First-principles data

Q: What does r²SCAN+rVV10 give for Rb2SnCl6 [Fm-3m] (on the lattice of Rb2SnBr6)?
A: The computed band gap is 3.2 eV.